crystal  symmetry  theory  Ca 3d partial density of states at the Fermi level per eV per Ca atom  Y 4d partial density of states at the Fermi level per eV per Y atom  Rh 4d partial density of states at the Fermi level per eV per Rh atom  Pt 5d partial density of states at the Fermi level per eV per Pt atom
CaYRhPt  F-43m  r²SCAN  0.18  0.31  0.49  0.18